formula, system, theory, remark, result
clean GaN(11-20) surface, "neutral In atom on Ga's site, 1.14 nm² slab cell", r2SCAN+rVV10, this method missed its lab check, segregation energy from the fifth atomic layer to the top atomic layer (negative if favourable) -0.28 eV; segregation energy from the fifth atomic layer to the second atomic layer (negative if favourable) -0.05 eV; segregation energy from the fifth atomic layer to the third atomic layer (negative if favourable) -0.08 eV; segregation energy from the fifth atomic layer to the fourth atomic layer (negative if favourable) 0.03 eV
clean AlN(11-20), "neutral Y atom on Al's site, 1.07 nm² cell", r2SCAN+rVV10, this method missed its lab check, segregation energy from the fifth atomic layer to the top atomic layer (negative if favourable) -2.54 eV; segregation energy from the fifth atomic layer to the second atomic layer (negative if favourable) -0.39 eV; segregation energy from the fifth atomic layer to the third atomic layer (negative if favourable) -0.23 eV; segregation energy from the fifth atomic layer to the fourth atomic layer (negative if favourable) 0.04 eV
clean AlN(11-20), "neutral P atom on N's site, 1.07 nm² cell", r2SCAN+rVV10, this method missed its lab check, segregation energy from the fifth atomic layer to the top atomic layer (negative if favourable) -3.44 eV; segregation energy from the fifth atomic layer to the second atomic layer (negative if favourable) -0.52 eV; segregation energy from the fifth atomic layer to the third atomic layer (negative if favourable) -0.37 eV; segregation energy from the fifth atomic layer to the fourth atomic layer (negative if favourable) -0.04 eV
H-covered (11-20) face of 4H-SiC, "neutral N atom on C's site, 1.07 nm² slab cell", rev-vdW-DF2//r2SCAN+rVV10, r2SCAN+rVV10 missed its lab check; may include the trapping of the dopant's carrier, "segregation energy from the fifth atomic layer to the top atomic layer (negative if favourable) 0.28 eV; segregation energy from the fifth atomic layer to the third atomic layer (negative if favourable) 0.04 eV; segregation energy from the fifth atomic layer to the fourth atomic layer (negative if favourable) 0.00 eV; segregation energy from the fifth atomic layer to the top atomic layer, with that site's H gone to the gas as ½ H2 (negative if favourable) -1.56 eV"